DFT results

Formula; Space group; System; Method; Result
HfO₄Sn; #13; temperature: 300; DFT (r2SCAN); lattice thermal conductivity along [001] at 300 K obtained by solving the BTE with r2SCAN force constants 17.93 W/m·K
CaP₂Pd₂; #139; -; DFT (r2SCAN); "density 6.28 g/cc; energy above the lowest-energy combination of other phases -3 meV per atom; energy of cohesion 4.34 eV per atom; DOS at the Fermi level 0.35 per eV per atom"
Ga₂Te₅; #12; gap: own, wavelength: 589, thickness: 500; r²SCAN+rVV10 with independent particles and r²SCAN+rVV10's gap; "linear absorption coefficient at a wavelength of 589 nm 42.52 per μm; photovoltaic efficiency limit for an absorber thickness of 500 nm 11.5 %; high-frequency dielectric constant ε_∞ in the independent-particle approximation 14.16"
HP3-S₂Si; -; -; B3LYP; "electronic dielectric constant 4.44; frequency of the lowest Γ-point optical mode 114 cm^-1; top of the phonon spectrum at Γ with the LO–TO correction applied 573 cm^-1"